Task: estimate the rMS-RPBEl result for the (110) face of Ta₂MoGa [#123] (slab thickness = 4.7 Å).
Answer: calculated band gap 0.00 eV

Q: What does r2SCAN+SOC give for TiTaIr2 [P4/mmm]?
A: The density of states within about 0.2 eV of the Fermi level is 0.468 states/eV per atom and the mean Fermi velocity is 4.484 10⁵ m/s.